## bare NiSi(010), in the setting Pnma, whose b is the shortest axis, reaction Hf(NEtMe)4 → HfC9H24N3* + C3H8N* (Hf(NEtMe)4 = tetrakis(ethylmethylamido)hafnium), 2.26 nm² cell
RPBE//r²SCAN+rVV10 results
remark: not checked against measurements; the slab has a lower form
reaction energy (from the separated reactants to the adsorbed products): 0.42 eV

## amorphous HfO2 with 6.7 OH per nm², reaction O-H* + HfCl4 → O-HfCl3* + HCl at a full inhibitor layer of p-toluidine (bound by toluidine + OH* → C7H8N* + H2O; 4.2 per nm²), 1.19 nm² cell, gas at 10 Pa
transition-state theory on ωB97M-V//r²SCAN+rVV10 results
remark: not checked against measurements; an unconfirmed saddle; one patch of a glass that a learned potential made; other bonds change too; with estimated vibrations
log10 of the rate constant of the reaction from the adsorbed state in s⁻¹ (250 °C): -2.6

## O-terminated TiN(111) with 1 ML O on the sites of the next N layer and H on 1/3 of the O atoms, H2O adsorbed on a full inhibitor layer of trimethoxy(propyl)silane (bound by Si(nPr)(OMe)3 + H* → SiC5H13O2* + CH4O; 1.8 per nm²), 1.62 nm² cell
r²SCAN+rVV10 results
change in the cell's dipole moment on adsorption (positive if its positive end points outward): -0.18 e Å
change in work function on adsorption: 0.19 eV
zero-point correction to the adsorption energy: 0.09 eV
harmonic entropy of adsorption (250 °C, 1 bar): -132 J/(mol K)

## clean Ru(0001) surface, tricarbonyl(2,3-dimethylbutadiene)ruthenium adsorbed on a full inhibitor layer of butanethiol (bound by BuSH → C4H9S* + ½ H2; 5.7 per nm²), less one molecule per cell,, 1.57 nm² cell
r²SCAN+rVV10 results
shortest distance from the molecule's H to an inhibitor's H: 2.19 Å
height of the precursor's Ru above the undisturbed layer's top heavy atom: 2.0 Å